First-principles data

- HfTe (No. 129): rVV10 N(E) within ~0.4 eV of E_F 0.726 states/eV per atom